Computed values

Calculations on iodine trapped by the scandium vacancy in cubic Al<sub>3</sub>Sc [Pm-3m, No. 221] (I with 3 Sc and 9 Al neighbors, one Al leaving its site to form the antisite Al_Sc) with r2SCAN meta-GGA (remark: not checked against measurements; the small cell strains the interstitial, raising its energy) yield a binding energy E<sub>b</sub> between the vacancy and the I interstitial (zero-point vibrations omitted, positive if binding is favourable) of 2.44 eV and a ZPE-corrected binding energy of interstitial iodine to the vacancy (positive for attraction) of 2.44 eV.

Calculations on the I–vacancy complex in cubic Rh [Fm-3m, No. 225] (I at a site neighboring 12 Rh) with RPBE on rescaled r²SCAN geometries (remark: not checked against measurements; the small cell strains the interstitial, raising its energy) yield a binding energy E<sub>b</sub> between the vacancy and the I interstitial (zero-point vibrations omitted, positive if binding is favourable) of 7.04 eV and an I–vacancy binding energy (relative to interstitial I, positive for attraction, with r2SCAN ZPE correction) of 7.07 eV.

Calculations on I trapped at a vacancy of Al in CuAl2 [I4/mcm] (I next to 4 Cu and 11 Al) with PBEsol on rescaled r²SCAN geometries (remark: not checked against measurements; the small cell strains the interstitial, raising its energy) yield a binding energy E<sub>b</sub> between the vacancy and the I interstitial (zero-point vibrations omitted, positive if binding is favourable) of 3.42 eV and an I–vacancy binding energy (relative to interstitial I, positive for attraction, with r2SCAN ZPE correction) of 3.41 eV.

With RPBE on rescaled r²SCAN geometries, we obtain for I trapped at a vacancy in Cu [Fm-3m] (I next to 12 Cu) (remark: not checked against measurements; the small cell strains the interstitial, raising its energy) a binding energy E<sub>b</sub> between the vacancy and the I interstitial (zero-point vibrations omitted, positive if binding is favourable) of 3.78 eV and an I–vacancy binding energy (relative to interstitial I, positive for attraction, with r2SCAN ZPE correction) of 3.78 eV.